Crystal; Symmetry; System; Functional; Remark; Result
α-TiCl3; R-3; sheet, 1 layer; DFT (LDA); -; "density of states N(E) averaged over approximately E_F ± 0.2 eV 0.830 states/eV per atom; degree of spin polarisation around E_F 99.17 %; maximum spin magnetic moment on a single atom 0.737 μB"
Mg3Lu; Pm-3m; (111) surface, 13.0 Å film; DFT (LDA); doubtful; density of states N(E) averaged over approximately E_F ± 0.2 eV 0.941 states/eV per atom
TiSSe; P3m1; -; DFT (LDA); -; "density of states N(E) averaged over approximately E_F ± 0.2 eV 0.268 states/eV per atom; mean Fermi speed 3.709 10⁵ m/s"
TiW3; C2/m; -; DFT-PBEsol; -; density of states N(E) averaged over approximately E_F ± 0.2 eV 0.681 states/eV per atom
ZrGeSi; Fdd2; (010) face, 6.8 Å thin film; DFT-PBEsol; -; density of states N(E) averaged over approximately E_F ± 0.2 eV 0.695 states/eV per atom
AgAl; P3̄m1; (101̄0) face, 7.7 Å thin film; DFT (r2SCAN); doubtful; density of states N(E) averaged over approximately E_F ± 0.2 eV 0.290 states/eV per atom
FeCoB; Fmmm; (110) face, 7.1 Å thin film; DFT-PBEsol; doubtful; density of states N(E) averaged over approximately E_F ± 0.2 eV 0.765 states/eV per atom
indium; Im3̄m; (110) face, 10.8 Å thin film; PBEsol+SOC; -; density of states N(E) averaged over approximately E_F ± 0.2 eV 0.525 states/eV per atom
rutile CrO2; P42/mnm; -; DFT (r2SCAN); -; "density of states N(E) averaged over approximately E_F ± 0.2 eV 0.167 states/eV per atom; degree of spin polarisation around E_F 100 %; maximum spin magnetic moment on a single atom 2.241 μB"
InCu₃O₂; R3̄m; (0001) face, 16.2 Å thin film; DFT-PBEsol; -; density of states N(E) averaged over approximately E_F ± 0.2 eV 0.051 states/eV per atom
Au₃In; -; (100)-cut slab, around 7 angstroms thick, outermost gold swapped out for cobalt; DFT-PBEsol; -; "density of states N(E) averaged over approximately E_F ± 0.2 eV 1.576 states/eV per atom; degree of spin polarisation around E_F -71.78 %; maximum spin magnetic moment on a single atom 1.774 μB"
4H-copper; P6₃/mmc; (0001) face, 6.2 Å thin film; RPBE; doubtful; density of states N(E) averaged over approximately E_F ± 0.2 eV 0.347 states/eV per atom
SbVS₄; P2/m; -; rVV10; doubtful; density of states N(E) averaged over approximately E_F ± 0.2 eV 0.399 states/eV per atom
eta-AuSn₄; Ccce; (001) face, 13.3 Å thin film; DFT-PBE; -; density of states N(E) averaged over approximately E_F ± 0.2 eV 0.573 states/eV per atom
CaNi₂P₂; I4/mmm; (100) face, 3.9 Å thin film; DFT (r2SCAN); -; density of states N(E) averaged over approximately E_F ± 0.2 eV 0.261 states/eV per atom
YTiGe; P4/nmm; (100) face, 8.0 Å thin film; revPBE; -; density of states N(E) averaged over approximately E_F ± 0.2 eV 1.288 states/eV per atom
FeCo₂Pt; C2/m; (010) face, 7.7 Å thin film; DFT (LDA); -; "density of states N(E) averaged over approximately E_F ± 0.2 eV 1.157 states/eV per atom; degree of spin polarisation around E_F -55.77 %; maximum spin magnetic moment on a single atom 2.853 μB"
rock-salt HfN; Fm-3m; (110) surface, 9.5 Å film; DFT-PBE; -; density of states N(E) averaged over approximately E_F ± 0.2 eV 0.435 states/eV per atom
HfZrCN; P4/mmm; (110) face, 4.6 Å thin film; DFT-PBEsol; doubtful: the k-mesh, or the interpolation on it, may be too coarse; density of states N(E) averaged over approximately E_F ± 0.2 eV 0.298 states/eV per atom
Ni₃In₂Sb₂; C2/m; (001) face, 5.1 Å thin film; DFT-PBE; -; density of states N(E) averaged over approximately E_F ± 0.2 eV 0.614 states/eV per atom
MoGeSi; I4mm; (110) surface, 6.9 Å film; optB88-vdW; -; density of states N(E) averaged over approximately E_F ± 0.2 eV 0.686 states/eV per atom
CoMn; R3̄m; (101̄0) face, 5.6 Å thin film; DFT-PBEsol; doubtful; density of states N(E) averaged over approximately E_F ± 0.2 eV 2.002 states/eV per atom
CoCu₃; Cmcm; (001) face, 5.3 Å thin film; DFT-PBE; -; "density of states N(E) averaged over approximately E_F ± 0.2 eV 0.851 states/eV per atom; degree of spin polarisation around E_F -60.75 %; maximum spin magnetic moment on a single atom 1.810 μB"
NbMo₂CN₂; P3m1; (112̄0) face, 5.8 Å thin film; DFT-PBE; -; density of states N(E) averaged over approximately E_F ± 0.2 eV 0.618 states/eV per atom
Mo₃MnAl₂; P4mm; (110) face, 6.6 Å thin film; DFT-PBEsol; doubtful; density of states N(E) averaged over approximately E_F ± 0.2 eV 0.718 states/eV per atom
ordered In₀.₂₅Al₀.₇₅As; I4/mmm; (100) face, 10.7 Å thin film; DFT (LDA); -; density of states N(E) averaged over approximately E_F ± 0.2 eV 0.492 states/eV per atom
NbMoN2; P-6m2; (11-20) surface, 4.3 Å film; DFT-PBEsol; -; density of states N(E) averaged over approximately E_F ± 0.2 eV 0.733 states/eV per atom
TiSnS₃Se; Pm; freestanding sheet, N = 2 layers; DFT (LDA); -; density of states N(E) averaged over approximately E_F ± 0.2 eV 0.218 states/eV per atom
LiAg₂; P3̄m1; (0001) face, 20.5 Å thin film; rSCAN; -; density of states N(E) averaged over approximately E_F ± 0.2 eV 0.274 states/eV per atom
Zr₂TiN₃; I4/mmm; (110) face, 6.8 Å thin film; DFT-PBE; -; density of states N(E) averaged over approximately E_F ± 0.2 eV 0.397 states/eV per atom
Nb2AlC MAX phase; P63/mmc; (11-20) surface, 7.8 Å film; DFT-PBEsol; -; density of states N(E) averaged over approximately E_F ± 0.2 eV 0.621 states/eV per atom
AgCu2AuSn2; I4mm; (100) surface, 6.2 Å film; DFT-PBEsol; -; density of states N(E) averaged over approximately E_F ± 0.2 eV 0.329 states/eV per atom